{"formula": "the reaction TiBr4* → TiBr3* + Br* on Al-terminated Al3Ti(110)", "xc": "rev-vdW-DF2", "remark": "this method missed its lab check; the program warned about an electronic state; no saddle was found on the path", "activation energy along the proposed path, from the adsorbed reactant [eV]": 0.28}
{"formula": "a-InGaZnO₄ model prepared by cooling at 270 K/ps", "case": "O atom (bonded to 1 In, 1 Ga and 1 Zn; 3.89 Å from the defect) at interstitial H (charge -1; as H on metal; nearest metals Zn at 1.7 Å, In at 1.8 Å, Zn at 2.9 Å, Ga at 3.2 Å and In at 3.4 Å)", "xc": "LAK on r2SCAN geometries", "remark": "such values missed their lab check; a learned potential made the glass; usually not the lowest form at this charge; includes a lasting rearrangement of the glass; the sign means little, as η is near 1", "nuclear quadrupole coupling constant C_Q of ¹⁷O [MHz]": -4.65}